With r2SCAN, we obtain for a neutral Pd antisite on the P site in PdBaP (P-6m2) (24-atom cell, from the pure elements) a defect formation enthalpy ΔH_f of 1.80 eV. Calculations on a neutral Nb antisite on the Ta site in NbTa2Sb (P42/mmc) (32-atom cell, from the pure elements) with HSE06 (remark: doubtful: it includes the strain energy of another functional's geometry) yield a defect formation enthalpy ΔH_f of -0.27 eV. Calculations on a neutral Co antisite on the Mn site (site 2 of 2) in CoIrMn6 (P-6m2) (24-atom cell, from the pure elements) with PET-OMat-S (machine-learned potential) yield a defect formation enthalpy ΔH_f of 0.29 eV. Calculations on a neutral La vacancy (next to 16 Al) in Al7AuLa2 (P4mm) (40-atom cell, from the pure elements) with PBEsol yield a defect formation enthalpy ΔH_f of 3.69 eV. With PBEsol, we obtain for a neutral Ti vacancy (site 1 of 4) in Al2WTi4C3 (R3m) (40-atom cell, from the pure elements) a defect formation enthalpy ΔH_f of 6.80 eV. With r2SCAN, we obtain for a neutral Ge vacancy (4-fold site) in PtCu4Ca2Ge3 (P-4m2) (30-atom cell, from the pure elements) (remark: doubtful) a defect formation enthalpy ΔH_f of 1.58 eV. With PET-OMat-S (machine-learned potential), we obtain for a neutral C vacancy (site 2 of 4) in Zr5Hf2C7 (R-3m) (42-atom cell, from the pure elements) a defect formation enthalpy ΔH_f of 0.94 eV. With PET-OMAD-S (machine-learned potential), we obtain for a neutral Cu vacancy (site 1 of 5) in Cu10ZrSc (Pmmm) (24-atom cell, from the pure elements) a defect formation enthalpy ΔH_f of 1.04 eV. With SevenNet-0 (machine-learned potential), we obtain for a neutral O interstitial in K2Ag2TiS4 (C222) (36-atom cell, from the pure elements) a defect formation enthalpy ΔH_f of -0.78 eV. With HSE06, we obtain for a neutral Si vacancy in VTi2Si2Ge (Cmmm) (36-atom cell, from the pure elements) (remark: doubtful: it includes the strain energy of another functional's geometry) a defect formation enthalpy ΔH_f of 2.12 eV. Calculations on a neutral O interstitial defect in Ga3Sr4Ge (Pmm2) (32-atom cell, from the pure elements) with r2SCAN+D3(BJ) (remark: doubtful: it includes the strain energy of another functional's geometry) yield a defect formation enthalpy ΔH_f of -4.63 eV. Calculations on a neutral Zr vacancy (site 4 of 4) in Zr5HfN3 (Cmmm) (36-atom cell, from the pure elements) with r2SCAN yield a defect formation enthalpy ΔH_f of 4.07 eV.